Calculated properties

When the reaction PH3(g) → PH2* + H* (dissociative adsorption) at neighbouring atoms of two dimers in one row (bare Ge and bare Ge) on clean Si(001)-2×1 (2.36 nm² cell) is calculated with transition-state theory on HSE06-D3(BJ)//r2SCAN+rVV10 (remark: r2SCAN+rVV10 missed its lab check on barriers; a state with two lone dangling bonds may have a lower, spin-polarized form; the adsorbed state is at another site), the log10 k$_{ads}$→TS (k in s⁻¹) at 400 °C is 5.9, the log10 k$_{ads}$→TS (k in s⁻¹) at 600 °C is 7.4, the log10 k$_{ads}$→TS (k in s⁻¹) at 800 °C is 8.3 and the log10 k$_{ads}$→TS (k in s⁻¹) at 1000 °C is 9.0.

We ran HSE06//r2SCAN+rVV10 on the removal of one surface atom as SiF(g) on silicon (100)-(2×1) with a single bromine on each dimer atom, after 6.8 Br per nm² are replaced by fluorine (1.18 nm² cell) (remark: not checked against measurements; an upper bound) and found that its lowest removal energy found among the sites, with any ligands supplied by the surface is 5.99 eV.

When P incorporated on the N sublattice next to a Ga self-interstitial (P$_{\mathrm{N}}$–Ga$_{\mathrm{i}}$) in wurtzite GaN [P6$_3$mc] (net spin 0 μB at charge +3 and 1 μB at charge +2, in a metastable form at charge +2) is calculated with DD-r2SCAN (remark: one charge is never the lowest (negative U)), the transition level ε(+3/+2) measured from the VBM is 2.42 eV and the transition level ε(+3/+2) measured down from the CBM is 1.27 eV.

When gaseous IrCp(py) (name: (cyclopentadienyl)(pyridine)iridium) is calculated with G0W0@ωB97X-D3(BJ)//ωB97X-D3(BJ) (remark: not checked against measurements), the binding energy of occupied level 1, counted from the highest, with levels of like energy grouped is 7.4 eV, the binding energy of occupied level 2, counted from the highest, with levels of like energy grouped is 8.3 eV, the binding energy of occupied level 3, counted from the highest, with levels of like energy grouped is 8.9 eV, the binding energy of occupied level 4, counted from the highest, with levels of like energy grouped is 8.9 eV, the binding energy of occupied level 5, counted from the highest, with levels of like energy grouped is 9.8 eV and the binding energy of occupied level 6, counted from the highest, with levels of like energy grouped is 9.8 eV.

When gallium- and lutetium-codoped wurtzite AlN, with 12.5% and 12.5% of cation sites occupied, respectively (stress-free, one quasi-random Al36Ga6Lu6N48 cell, lowest unconstrained path found for polarization reversal in 48 formula units) is calculated with HSE06 on r2SCAN+rVV10 geometries (remark: not checked against measurements), the ferroelectric switching barrier is 73.6 meV per formula unit.

We ran HSE06 on an O atom (bonded to 1 H at 0.96 Å, 1 Si at 1.69 Å and 1 Hf at 2.40 Å; bonded to the added H; 1.0 Å into the amorphous SiO2 from the interface) at an O vacancy with added 2 H (charge +4; 0.5 Å into the amorphous SiO2 from the interface) in a stack of monoclinic HfO2(001) on amorphous SiO2 (remark: one small model of the interface; atoms move off their sites; the passivant doesn't stay bonded at the defect) and found that its ground-state intrinsic atomic orbital charge q$_{IAO}$ of O is -0.80 e.

We ran r2SCAN on Au incorporated on the Sc sublattice (Au$_{\mathrm{Sc}}$) in AlSc [Pm-3m] (remark: not checked against measurements) and found that its Au impurity formation energy, referenced to bulk Au and bulk Sc is 0.41 eV.

When an O atom (neighbours Ga at 1.81 Å (which has 4 O), Ga at 1.90 Å (5 O), In at 2.08 Å (5 O)) in amorphous In-Ga oxide (In:Ga = 1:2) (defect-free, quenched sample 8, 1 eV broadening, energy scale calibrated to ZnO's measured peak) is calculated with r2SCAN with half a core hole (remark: such values missed their lab check; a learned potential made the glass), the leading-edge position of the O K-edge XAS at σ$_{abs}$ = 0.25 Mb is 532.33 eV, the O K-edge XAS intensity-weighted average energy (IWAE, 528–548 eV) is 539.35 eV, the oxygen K-edge absorption peak energy (1st of 3 peaks) is 534.9 eV, the O K-edge absorption peak energy (2nd of 3 peaks) is 536.6 eV and the O K-edge photoabsorption peak location (no. 3 of 3) is 541.3 eV.